mBJ predicts that CSi2O6 [C2] has a me* of 0.60 m_e.
DFT-PBE predicts that ZnCdSn4O6 [Cm] ((010) biaxial strain, ε = +1.5%) has a me* of 0.81 m_e.